Simulation summary

Task: estimate the SevenNet-0 (machine-learned potential) result for Cu2SiTe3 (space group Cmc21, no. 36).
Answer: average volume per atom 26.6 Å³/atom

Q: What does DFT-PBEsol give for LuSeF (space group Cmcm)?
A: The ⟨ε_∞⟩ is 5.426 and the n_avg (long-wavelength limit, mean over directions) is 2.329.

Q: What does r2SCAN+D3(BJ) give for Sn3VS7Te (space group P3m1, no. 156) (on the lattice of Sn3ZrS7Te)?
A: The density of states within about 0.4 eV of the Fermi energy is 0.191 states/eV per atom, the spin polarization around the Fermi energy is 67.76 % and the largest local magnetic moment (spin contribution) is 1.537 μ_B.

Q: What does DFT-r2SCAN give for Fe6Co2NiSi3 (space group Imm2, no. 44)?
A: The ΔE_f is -0.33 eV atom⁻¹.

Q: What does DFT-r2SCAN give for Al2In2PAsSb2 (space group Fmm2) (-2% uniaxial strain along [100])?
A: The average volume per atom is 27.7 Å³/atom.

Q: What does DFT-PBEsol give for CsClF6 (space group R-3m, no. 166) (-2% uniaxial strain along [11-20]) (remark: without LO-TO splitting)?
A: The top zone-centre optical mode is 606 cm⁻¹.

Q: What does DFT-r2SCAN give for In4AlAsSb4 (space group R3m, no. 160) (remark: without LO-TO splitting)?
A: The top zone-centre optical mode is 313 cm⁻¹.

Task: estimate the rSCAN result for IrAsTe (space group Pmn21, no. 31) (+2% biaxial strain in the (100) plane).
Answer: strain energy 13.70 meV atom⁻¹ and mean in-plane stress σ_∥ (positive = tensile) 5.054 GPa

Q: What does DFT-HSE06 give for PbGeTe4 (space group I422, no. 97) (+0.5% biaxial strain in the (001) plane)?
A: The lowest ω_opt(Γ) (< 0 if imaginary) is -109.3 cm⁻¹.

Task: estimate the EAM (force field) result for Ti3Co2Cu (space group P-3m1, no. 164).
Answer: elastic tensor component C44 31.57 GPa, VRH Poisson's ratio 0.384, polycrystalline longitudinal sound velocity 5.143 km/s, transverse elastic wave velocity in the polycrystal 2.229 km/s and θ_D from elastic constants 308.5 K

Task: estimate the DFT-HSE06 result for Co3InN (space group Pm-3m) (remark: doubtful).
Answer: average volume per atom 11.1 Å³/atom

Q: What does optB88-vdW give for Cu2VTe3S (space group Cm, no. 8)?
A: The density of states within about 0.4 eV of the Fermi energy is 0.488 states/eV per atom.

Q: What does WC give for Sr2PdCu (space group R3m, no. 160) (remark: without LO-TO splitting)?
A: The top zone-centre optical mode is 217 cm⁻¹.

Q: What does DFT-PBEsol give for Hg3SSeTe (space group P3m1, no. 156)?
A: The bulk modulus K is 49 GPa.

Task: estimate the DFT-r2SCAN result for Rb2As2Cl3F5 (space group P1, no. 1).
Answer: θ_D from elastic constants 101.8 K

Q: What does MACE-MPA-0 (machine-learned potential) give for TiIrPtNi (space group Pmmm, no. 47)?
A: The average volume per atom is 14.0 Å³/atom.